Formula; Case; Method; Remark; Result
amorphous Ga-Zn oxide (Ga:Zn = 1:5); "Zn atom (bonded to 4 O; 3.97 Å from the defect) (the higher in shift of 2 such) at an O vacancy (charge 0; the missing O was bonded to 1 Ga and 3 Zn; nearest metals Zn at 1.4 Å, Zn at 1.8 Å, Zn at 1.9 Å, Ga at 3.0 Å and Zn at 3.4 Å)"; r2SCAN; "not checked against measurements; a learned potential made the glass; includes a lasting rearrangement of the glass; with the core hole its sign may differ"; "initial-state zinc 1s core-electron binding energy minus its mean value in the film without defects 0.38 eV; Zn 1s BE shift (initial state only, same atom, defective minus pristine) 0.03 eV"
indium zinc oxide (amorphous, 1 In per 2 Zn); "Zn atom (neighbours O at 1.93, 1.97, 2.02 and 2.09 Å; nearest metal Zn at 2.65 Å), no defects, quench #3"; r2SCAN; "not checked against measurements; a learned potential made the glass"; initial-state zinc 1s core-electron binding energy minus its mean value in the film without defects 0.16 eV
amorphous InGaZnO4 (cooled at 270 K/ps); "Zn atom (bonded to 4 O; 2.30 Å from the defect) at interstitial H (charge +1; as a hydroxyl; nearest metals Zn at 2.3 Å, Zn at 2.5 Å, Ga at 2.7 Å, Ga at 3.0 Å and In at 3.0 Å)"; r2SCAN; "not checked against measurements; a learned potential made the glass; without the cell's charged background, about 0.2 eV higher per unit of positive charge; with the core hole its sign may differ"; "initial-state zinc 1s core-electron binding energy minus its mean value in the film without defects 0.17 eV; Zn 1s BE shift (initial state only, same atom, defective minus pristine) 0.45 eV"
gallium zinc oxide (amorphous, 1 Ga per 1 Zn); "Zn atom (bonded to 5 O; 3.14 Å from the defect) at interstitial H (charge +1; as a hydroxyl; nearest metals Ga at 2.3 Å, Zn at 2.4 Å, Zn at 2.5 Å, Ga at 2.7 Å and Ga at 2.8 Å)"; r2SCAN; "not checked against measurements; a learned potential made the glass; without the cell's charged background, about 0.2 eV higher per unit of positive charge; with the core hole its sign may differ"; "initial-state zinc 1s core-electron binding energy minus its mean value in the film without defects 0.30 eV; Zn 1s BE shift (initial state only, same atom, defective minus pristine) 0.15 eV"
amorphous Ga-Zn oxide (Ga:Zn = 5:1); "Zn atom (bonded to 4 O; to 3 O without the defect; 2.44 Å from the defect) at an O vacancy holding two H (charge +2; as one H on metal and a hydroxyl; the missing O was bonded to 3 Ga; nearest metals Ga at 1.8 Å, Ga at 1.8 Å, Ga at 2.5 Å, Ga at 3.3 Å and Ga at 3.4 Å)"; r2SCAN; "not checked against measurements; a learned potential made the glass; without the cell's charged background, about 0.2 eV higher per unit of positive charge; with the core hole its sign may differ"; "initial-state zinc 1s core-electron binding energy minus its mean value in the film without defects 0.76 eV; Zn 1s BE shift (initial state only, same atom, defective minus pristine) 0.56 eV"
amorphous In-Ga-Zn oxide (In:Ga:Zn = 2:1:2); "Zn atom (bonded to 4 O; 3.78 Å from the defect) at an O vacancy (charge +2; the missing O was bonded to 2 In and 1 Zn; nearest metals In at 2.3 Å, Zn at 2.6 Å, Zn at 2.8 Å, In at 2.9 Å and Zn at 3.2 Å)"; r2SCAN; "not checked against measurements; a learned potential made the glass; without the cell's charged background, about 0.2 eV higher per unit of positive charge; with the core hole its sign may differ"; "initial-state zinc 1s core-electron binding energy minus its mean value in the film without defects 0.11 eV; Zn 1s BE shift (initial state only, same atom, defective minus pristine) 0.09 eV"
amorphous mixed oxide of indium, gallium and zinc in the atomic proportions 1:4:1; "Zn atom (neighbours O at 1.91, 1.97 and 2.01 Å; H at 1.71 Å; nearest metal Zn at 2.71 Å; 1.71 Å from the defect) at an O vacancy holding one H (charge +1; as H on metal; the missing O was bonded to 1 In, 1 Ga and 2 Zn; nearest metals Zn at 1.9 Å, Zn at 1.9 Å, In at 2.2 Å, Ga at 2.5 Å and Ga at 3.6 Å)"; r2SCAN; "not checked against measurements; a learned potential made the glass; without the cell's charged background, about 0.2 eV higher per unit of positive charge; with the core hole its sign may differ"; "initial-state zinc 1s core-electron binding energy minus its mean value in the film without defects 0.93 eV; Zn 1s BE shift (initial state only, same atom, defective minus pristine) 0.95 eV"
amorphous mixed oxide of indium, gallium and zinc in the atomic proportions 1:1:4; "Zn atom (bonded to 4 O and 1 H; to 4 O without the defect; 1.89 Å from the defect) at an O vacancy with one H 2.1 Å away (charge -1; as H on metal; the missing O was bonded to 1 Ga and 2 Zn; the metals nearest to the vacant site are Ga at 1.5 Å, Zn at 1.6 Å, Zn at 1.9 Å, Ga at 3.3 Å and Zn at 3.4 Å)"; r2SCAN; "not checked against measurements; a learned potential made the glass; it may ionize in a larger cell; metals trap two of the electrons, and in HSE06 such forms are almost never as stable as charge +1; without the cell's charged background, about 0.2 eV higher per unit of positive charge; with the core hole its sign may differ"; "initial-state zinc 1s core-electron binding energy minus its mean value in the film without defects 0.21 eV; Zn 1s BE shift (initial state only, same atom, defective minus pristine) -0.11 eV"
indium zinc oxide (amorphous, 1 In per 3 Zn); "Zn atom (bonded to 4 O; 2.53 Å from the defect) at an O vacancy with one H 3.4 Å away (charge -1; as H on metal; the missing O was bonded to 4 Zn; the metals nearest to the vacant site are In at 1.8 Å, Zn at 1.9 Å, Zn at 1.9 Å, Zn at 2.7 Å and Zn at 3.1 Å)"; r2SCAN; "not checked against measurements; a learned potential made the glass; it may ionize in a larger cell; metals trap two of the electrons, and in HSE06 such forms are almost never as stable as charge +1; without the cell's charged background, about 0.2 eV higher per unit of positive charge; with the core hole its sign may differ"; "initial-state zinc 1s core-electron binding energy minus its mean value in the film without defects -0.11 eV; Zn 1s BE shift (initial state only, same atom, defective minus pristine) -0.09 eV"
amorphous mixed oxide of indium, gallium and zinc in the atomic proportions 5:1:3; "Zn atom (bonded to 4 O; 3.93 Å from the defect) at an O vacancy with one H 2.4 Å away (charge -1; as H on metal; the missing O was bonded to 2 In, 1 Ga and 1 Zn; the metals nearest to the vacant site are In at 1.5 Å, In at 1.8 Å, Zn at 2.6 Å, Ga at 2.9 Å and Zn at 3.7 Å)"; r2SCAN; "not checked against measurements; a learned potential made the glass; it may ionize in a larger cell; metals trap two of the electrons, and in HSE06 such forms are almost never as stable as charge +1; without the cell's charged background, about 0.2 eV higher per unit of positive charge; with the core hole its sign may differ"; "initial-state zinc 1s core-electron binding energy minus its mean value in the film without defects -0.19 eV; Zn 1s BE shift (initial state only, same atom, defective minus pristine) 0.07 eV"
indium zinc oxide (amorphous, 1 In per 5 Zn); "Zn atom (bonded to 4 O; 2.61 Å from the defect) at interstitial H (charge -1; as H on metal; nearest metals Zn at 1.6 Å, Zn at 1.6 Å, Zn at 2.6 Å, Zn at 2.7 Å and Zn at 2.9 Å)"; r2SCAN; "not checked against measurements; a learned potential made the glass; the structure isn't a minimum in HSE06; usually not the lowest form at this charge; includes a lasting rearrangement of the glass; without the cell's charged background, about 0.2 eV higher per unit of positive charge; with the core hole its sign may differ"; "initial-state zinc 1s core-electron binding energy minus its mean value in the film without defects 0.14 eV; Zn 1s BE shift (initial state only, same atom, defective minus pristine) 0.19 eV"
gallium zinc oxide (amorphous, 1 Ga per 2 Zn); "Zn atom (bonded to 3 O; 3.52 Å from the defect) at interstitial H (charge -1; as a hydroxyl; nearest metals Zn at 2.3 Å, Zn at 2.4 Å, Zn at 2.4 Å, Zn at 2.7 Å and Ga at 2.9 Å)"; r2SCAN; "not checked against measurements; a learned potential made the glass; it may ionize in a larger cell; metals trap two of the electrons, and in HSE06 such forms are almost never as stable as charge +1; includes a lasting rearrangement of the glass; without the cell's charged background, about 0.2 eV higher per unit of positive charge; with the core hole its sign may differ"; "initial-state zinc 1s core-electron binding energy minus its mean value in the film without defects 0.48 eV; Zn 1s BE shift (initial state only, same atom, defective minus pristine) 0.13 eV"
amorphous In-Zn oxide (In:Zn = 1:1); "Zn atom (bonded to 3 O; to 4 O without the defect; 1.65 Å from the defect) at an O vacancy (charge 0; the missing O was bonded to 1 In and 2 Zn; nearest metals Zn at 1.7 Å, In at 1.8 Å, Zn at 2.3 Å, Zn at 3.4 Å and Zn at 3.5 Å)"; r2SCAN; "not checked against measurements; a learned potential made the glass; the structure isn't a minimum in HSE06; with the core hole its sign may differ"; "initial-state zinc 1s core-electron binding energy minus its mean value in the film without defects 0.47 eV; Zn 1s BE shift (initial state only, same atom, defective minus pristine) 0.77 eV"
amorphous In-Zn oxide (In:Zn = 5:1); "Zn atom (bonded to 4 O; 3.81 Å from the defect) at an O vacancy (charge +2; the missing O was bonded to 4 In; nearest metals In at 2.4 Å, In at 2.4 Å, In at 2.5 Å, In at 2.6 Å and Zn at 3.7 Å)"; r2SCAN; "not checked against measurements; a learned potential made the glass; without the cell's charged background, about 0.2 eV higher per unit of positive charge; with the core hole its sign may differ"; "initial-state zinc 1s core-electron binding energy minus its mean value in the film without defects -0.02 eV; Zn 1s BE shift (initial state only, same atom, defective minus pristine) 0.07 eV"
amorphous mixed oxide of indium, gallium and zinc in the atomic proportions 3:1:1; "Zn atom (neighbours O at 1.89, 1.95, 2.02 and 2.06 Å; nearest metal In at 3.03 Å; 2.35 Å from the defect) at interstitial H (charge +1; as a hydroxyl; nearest metals Zn at 2.4 Å, Zn at 2.4 Å, In at 2.7 Å, In at 2.9 Å and Ga at 3.0 Å)"; r2SCAN; "not checked against measurements; a learned potential made the glass; without the cell's charged background, about 0.2 eV higher per unit of positive charge; with the core hole its sign may differ"; "initial-state zinc 1s core-electron binding energy minus its mean value in the film without defects 0.26 eV; Zn 1s BE shift (initial state only, same atom, defective minus pristine) 0.41 eV"
amorphous mixed oxide of indium, gallium and zinc in the atomic proportions 3:2:1; "Zn atom (bonded to 4 O; 3.57 Å from the defect) at interstitial H (charge -1; as H on metal; nearest metals In at 1.8 Å, In at 2.2 Å, Ga at 3.0 Å, Zn at 3.6 Å and In at 3.7 Å)"; r2SCAN; "not checked against measurements; a learned potential made the glass; usually not the lowest form at this charge; includes a lasting rearrangement of the glass; without the cell's charged background, about 0.2 eV higher per unit of positive charge; with the core hole its sign may differ"; "initial-state zinc 1s core-electron binding energy minus its mean value in the film without defects -0.15 eV; Zn 1s BE shift (initial state only, same atom, defective minus pristine) 0.24 eV"
gallium zinc oxide (amorphous, 2 Ga per 1 Zn); "Zn atom (bonded to 4 O and 1 H; to 5 O without the defect; 1.92 Å from the defect) at an O vacancy holding two H (charge +2; as one H on metal and a hydroxyl; the missing O was bonded to 2 Ga and 1 Zn; nearest metals Ga at 1.7 Å, Zn at 2.0 Å, Ga at 2.5 Å, Zn at 2.9 Å and Ga at 3.1 Å)"; r2SCAN; "not checked against measurements; a learned potential made the glass; includes a lasting rearrangement of the glass; without the cell's charged background, about 0.2 eV higher per unit of positive charge; with the core hole its sign may differ"; "initial-state zinc 1s core-electron binding energy minus its mean value in the film without defects 0.50 eV; Zn 1s BE shift (initial state only, same atom, defective minus pristine) 0.31 eV"
amorphous mixed oxide of indium, gallium and zinc in the atomic proportions 5:1:6; "Zn atom (neighbours O at 1.84, 1.88 and 1.89 Å; nearest metal Zn at 2.94 Å; 2.34 Å from the defect) at an O vacancy (charge +2; the missing O was bonded to 1 In and 3 Zn; nearest metals Zn at 2.2 Å, In at 2.3 Å, Zn at 2.3 Å, Zn at 2.9 Å and Zn at 3.7 Å)"; r2SCAN; "not checked against measurements; a learned potential made the glass; includes a lasting rearrangement of the glass; without the cell's charged background, about 0.2 eV higher per unit of positive charge; with the core hole its sign may differ"; "initial-state zinc 1s core-electron binding energy minus its mean value in the film without defects 1.02 eV; Zn 1s BE shift (initial state only, same atom, defective minus pristine) 1.06 eV"
amorphous mixed oxide of indium, gallium and zinc in the atomic proportions 1:1:2; "Zn atom (bonded to 4 O; 3.40 Å from the defect) at an O vacancy (charge +2; the missing O was bonded to 2 In and 2 Zn; nearest metals Zn at 2.3 Å, In at 2.3 Å, In at 2.3 Å, Zn at 2.8 Å and Zn at 3.2 Å)"; r2SCAN; "not checked against measurements; a learned potential made the glass; without the cell's charged background, about 0.2 eV higher per unit of positive charge; with the core hole its sign may differ"; "initial-state zinc 1s core-electron binding energy minus its mean value in the film without defects 0.00 eV; Zn 1s BE shift (initial state only, same atom, defective minus pristine) 0.13 eV"
amorphous In-Ga-Zn oxide (In:Ga:Zn = 1:3:2); "Zn atom (bonded to 4 O and 1 H; to 5 O without the defect; 1.96 Å from the defect) at interstitial H (charge -1; as H on metal; nearest metals In at 1.9 Å, Ga at 1.9 Å, Zn at 2.0 Å, Ga at 3.1 Å and Ga at 3.3 Å)"; r2SCAN; "not checked against measurements; a learned potential made the glass; usually not the lowest form at this charge; without the cell's charged background, about 0.2 eV higher per unit of positive charge; with the core hole its sign may differ"; "initial-state zinc 1s core-electron binding energy minus its mean value in the film without defects 0.30 eV; Zn 1s BE shift (initial state only, same atom, defective minus pristine) -0.07 eV"
amorphous mixed oxide of indium, gallium and zinc in the atomic proportions 2:1:3; "Zn atom (bonded to 4 O; 3.81 Å from the defect) at an O vacancy (charge 0; the missing O was bonded to 2 In, 1 Ga and 1 Zn; nearest metals In at 2.3 Å, In at 2.4 Å, Zn at 2.5 Å, Ga at 3.0 Å and Zn at 3.2 Å)"; r2SCAN; "not checked against measurements; a learned potential made the glass; with the core hole its sign may differ"; "initial-state zinc 1s core-electron binding energy minus its mean value in the film without defects -0.61 eV; Zn 1s BE shift (initial state only, same atom, defective minus pristine) -0.30 eV"
amorphous In-Ga-Zn oxide (In:Ga:Zn = 2:3:1); "Zn atom (bonded to 4 O; 2.39 Å from the defect) at interstitial H (charge +1; as a hydroxyl; nearest metals Zn at 2.3 Å, Zn at 2.4 Å, Ga at 2.4 Å, Ga at 2.5 Å and In at 3.0 Å)"; r2SCAN; "not checked against measurements; a learned potential made the glass; without the cell's charged background, about 0.2 eV higher per unit of positive charge; with the core hole its sign may differ"; "initial-state zinc 1s core-electron binding energy minus its mean value in the film without defects 0.36 eV; Zn 1s BE shift (initial state only, same atom, defective minus pristine) 0.19 eV"